Calculated properties

KLaTa2O7 (potassium lanthanum tantalum oxide) in Amm2 was studied in HSE06, where its volume equals 15.3 Å³/atom.

Ba3Sn2O7 (barium tin oxide) in I4/mmm was studied in r²SCAN+rVV10, where its volume equals 15.3 Å³/atom.

Sc2In4O9 (scandium indium oxide) in P-3c1 was studied in HSE06, where its magnetic moment equals 0.00 μB/atom.

Cu3AsSe2S2 in Pmn2_1 was studied in r2SCAN, where its free path beyond which half of the heat is carried at 300 K by the Boltzmann equation in r2SCAN equals 76.4 nm and its share of the heat-carrying phonons' scattering that is by four-phonon collisions at 300 K by the Boltzmann equation in r2SCAN equals 10.3 %.

9R-barium germanate (temperature: 300, mass of: O, mass: 1.0) was studied in Boltzmann equation in r²SCAN, with O's mass set to 1, where its mean lattice thermal conductivity at 300 K by the Boltzmann equation in r2SCAN, with one element's mass changed equals 8.79 W/(m K), its lattice thermal conductivity in its best direction at 300 K by the Boltzmann equation in r2SCAN, with one element's mass changed equals 8.80 W/(m K), its lattice thermal conductivity in its worst direction at 300 K by the Boltzmann equation in r2SCAN, with one element's mass changed equals 8.77 W/(m K), its ratio of the best direction's lattice thermal conductivity to the worst's at 300 K by the Boltzmann equation in r2SCAN, with one element's mass changed equals 1.00, its mean lattice thermal conductivity with one isotope of each element at 300 K by the Boltzmann equation in r2SCAN, with one element's mass changed equals 9.14 W/(m K) and its mean width of the phonons, as a share of their frequency, at 300 K by the Boltzmann equation in r2SCAN, with one element's mass changed equals 1.03 %.

Within r²SCANh, HgNa2SiSe4 in I-4 is found to have an electronic permittivity of 4.96, a lowest optical vibration at Γ of 33 cm⁻¹ and a highest vibration at Γ, with the longitudinal shift of 444 cm⁻¹.

Within HSE06, anticotunnite rubidium sulfide is found to have a theoretical least direct gap of 3.09 eV.

ilmenite-type MgSnO3 in R-3 (gap: HSE06, wavelength: 589, thickness: 500) was studied in r²SCAN with independent particles and HSE06's gap, where its spread of the onset of absorption between polarisations equals 0.01 eV, its absorption coefficient at 589 nm equals 0.00 per μm, its limiting solar efficiency of a film 500 nm thick equals 0.0 %, its electronic permittivity by independent particles equals 3.40 and its Abbe number equals 41.5.

Within PBE0, LiBiF4 (lithium bismuth fluoride) in I4_1/a is found to have a theoretical band gap of 6.99 eV.

Within PBEsol, intermetallic Sr3Hg2 in P4/mbm is found to have a bulk modulus of 26 GPa.

CdAg2SiTeSe3 in Cm was studied in ensemble Monte Carlo (on r²SCAN's valleys corrected by HSE06), where its fall of the electrons' velocity between the field of its maximum and twice that field equals 25 %, its maximum drift velocity of electrons equals 1.62 10⁷ cm/s, its field at which electrons reach 90% of their maximum velocity equals 15 kV/cm, its electron mobility along the field by Monte Carlo equals 1000 cm²/(V s), its field at the electrons' peak velocity equals 20 kV/cm and its mean energy of electrons at 100 kV/cm equals 0.823 eV.

Within r2SCAN, CsSb2S4 in P-1 is found to have an electronic permittivity of 6.93.

intermetallic Ni5Sn in C2/m was studied in r2SCAN, where its shear modulus equals 71 GPa and its Young's modulus equals 188 GPa.

Within r²SCAN+rVV10 with independent particles and HSE06's gap, where absorption reaches 1 per μm, Ga2Se5 (gallium selenide) in I4/m (gap: HSE06, wavelength: 800, thickness: 500) (remark: by direct transitions alone, 0.07 eV above the indirect gap) is found to have a photon energy at which absorption reaches 1 per μm of 2.36 eV.

Within r2SCAN, intermetallic FeCo2 in P4/mmm is found to have a redness a* less yellowness b* of 3.6.

intermetallic Nb4W2Mo3 in P-3m1 was studied in r2SCAN, where its magnetic moment equals 0.00 μB/atom.